Simulation summary

The P$_{\mathrm{Ge}}$–Hf$_{\mathrm{Ge}}$ pair in quartz-type germania (most favourable atomic arrangement for each defect charge) was studied in DD-r²SCAN (remark: not checked against measurements), where its lowest principal value of the elastic dipole (positive if it expands the crystal) (charge +1, Fermi level at the valence band top) equals -2.0 eV, its middle principal value of the elastic dipole (positive if it expands the crystal) (charge +1, Fermi level at the valence band top) equals 2.1 eV and its highest principal value of the elastic dipole (positive if it expands the crystal) (charge +1, Fermi level at the valence band top) equals 6.2 eV. Within HSEsol, the Si$_{\mathrm{Ga}}$–Mg$_{\mathrm{Ga}}$ pair in β-gallium(III) oxide [#12] (most favourable atomic arrangement for each defect charge) (remark: not checked against measurements) is found to have a lowest principal value of the elastic dipole (positive if it expands the crystal) (charge 0) of -4.1 eV, a middle principal value of the elastic dipole (positive if it expands the crystal) (charge 0) of -2.1 eV and a highest principal value of the elastic dipole (positive if it expands the crystal) (charge 0) of -0.5 eV. Within r2SCAN meta-GGA, the Ti$_{\mathrm{Si}}$–N$_{\mathrm{C}}$ pair in 4H-silicon carbide [#186] (most favourable atomic arrangement for each defect charge) (remark: not checked against measurements) is found to have a lowest principal value of the elastic dipole (positive if it expands the crystal) (charge +1, Fermi level at the valence band top) of -4.2 eV, a middle principal value of the elastic dipole (positive if it expands the crystal) (charge +1, Fermi level at the valence band top) of 4.4 eV and a highest principal value of the elastic dipole (positive if it expands the crystal) (charge +1, Fermi level at the valence band top) of 10.0 eV. Ta on Zn's site in wurtzite ZnO [P63mc] (in its lowest form at each charge) was studied in DD-r²SCAN (remark: not checked against measurements), where its lowest principal value of the elastic dipole (positive if it expands the crystal) (charge +3, Fermi level at the valence band top) equals 13.0 eV, its middle principal value of the elastic dipole (positive if it expands the crystal) (charge +3, Fermi level at the valence band top) equals 20.9 eV and its highest principal value of the elastic dipole (positive if it expands the crystal) (charge +3, Fermi level at the valence band top) equals 20.9 eV. The point defect Zr$_{\mathrm{Sn}}$ in rutile stannic oxide [#136] (most favourable atomic arrangement for each defect charge) was studied in HSE06 hybrid DFT (remark: not checked against measurements), where its lowest principal value of the elastic dipole (positive if it expands the crystal) (charge 0) equals 2.3 eV, its middle principal value of the elastic dipole (positive if it expands the crystal) (charge 0) equals 3.9 eV and its highest principal value of the elastic dipole (positive if it expands the crystal) (charge 0) equals 4.1 eV. Within HSE06 hybrid DFT, the Lu$_{\mathrm{Hf}}$–F$_{\mathrm{O}}$ pair in baddeleyite-type hafnia (most favourable atomic arrangement for each defect charge) (remark: the supercell may bias an open shell's anisotropy; not checked against measurements) is found to have a lowest principal value of the elastic dipole (positive if it expands the crystal) (charge +1, Fermi level at the valence band top) of 4.8 eV, a middle principal value of the elastic dipole (positive if it expands the crystal) (charge +1, Fermi level at the valence band top) of 7.5 eV and a highest principal value of the elastic dipole (positive if it expands the crystal) (charge +1, Fermi level at the valence band top) of 8.3 eV. Within r2SCAN meta-GGA, the Sr$_{\mathrm{Zr}}$–Ge$_{\mathrm{Zr}}$ pair in monoclinic zirconium dioxide (most favourable atomic arrangement for each defect charge) (remark: not checked against measurements) is found to have a lowest principal value of the elastic dipole (positive if it expands the crystal) (charge -2, Fermi level at the valence band top) of 1.0 eV, a middle principal value of the elastic dipole (positive if it expands the crystal) (charge -2, Fermi level at the valence band top) of 9.1 eV and a highest principal value of the elastic dipole (positive if it expands the crystal) (charge -2, Fermi level at the valence band top) of 23.2 eV. Within r2SCAN meta-GGA, the point defect Ga$_{\mathrm{P}}$ in zinc-blende indium(III) phosphide (most favourable atomic arrangement for each defect charge) is found to have a lowest principal value of the elastic dipole (positive if it expands the crystal) (charge -1, Fermi level at the valence band top) of 1.3 eV, a middle principal value of the elastic dipole (positive if it expands the crystal) (charge -1, Fermi level at the valence band top) of 4.8 eV and a highest principal value of the elastic dipole (positive if it expands the crystal) (charge -1, Fermi level at the valence band top) of 4.8 eV.